Computed values

Q: What does r2SCAN give for substitutional Cd on the Si site at a perfect 60° dislocation in silicon (space group Fd-3m) (Burgers vector 1/2⟨110⟩, line along ⟨110⟩, glide plane (111), core structure: glide set, with a 5/7 ring and its core atoms paired along the line, one defect per 15.4 Å of line) (remark: this method missed its lab check; the clean dislocation would itself be charged)?
A: The binding energy to the dislocation (positive if they attract, charge -1) is 1.49 eV.

Q: What does LAK on r²SCAN geometries give for a Ga atom (with a share of the trapped electrons; neighbours O at 1.84, 1.97 and 2.02 Å; nearest metal Zn at 2.58 Å; 1.48 Å from the defect) at an O vacancy with one H 2.3 Å away (charge -1; as H on metal; the missing O was bonded to 1 In and 2 Ga; the metals nearest to the vacant site are Ga at 1.5 Å, Zn at 1.6 Å, Zn at 2.3 Å, Ga at 2.5 Å and Ga at 3.0 Å) in InGaZnO4 in the amorphous phase (remark: such values missed their lab check; a learned potential made the glass; metals trap two of the electrons, and in HSE06 such forms are almost never as stable as charge +1)?
A: The quadrupole coupling C_Q of ⁷¹Ga is -30.9 MHz and the field-gradient asymmetry η is 0.53.

Task: estimate the HSE06-D3(BJ)//r²SCAN+rVV10 result for the etch step (*O)3Si(CH3) + HF(g) + NH3(g) → (*O)2SiF(CH3) + *OH + NH3(g) (HF breaking the Si-O back bond, with NH3 as the proton's relay) on α-cristobalite SiO2 (101) slab, Si-CH3 coverage 4.9 nm⁻² (periodic slab with a lateral area of 1.63 nm²) (remark: r2SCAN+rVV10 missed its lab check on barriers; the saddle may be that of another motion).
Answer: activation barrier (from the adsorbed state) 1.27 eV, transition-state energy (relative to the separated reactants) 0.30 eV, reverse barrier (from the adsorbed products) 0.35 eV and overall barrier (largest rise from any state to a later one, desorption included) 1.27 eV

Task: estimate the HSE06 on r²SCAN+rVV10 geometries result for an SnS-type monolayer of Sn2SSe (Sn and S above, Sn and Se below) (relaxed from a polar initial structure) (remark: not checked against measurements).
Answer: valence band maximum relative to the vacuum above (at 0.78 of the way from Γ to X) -4.870 eV and conduction band minimum relative to the vacuum above (at 0.85 of the way from Γ to Y) -3.055 eV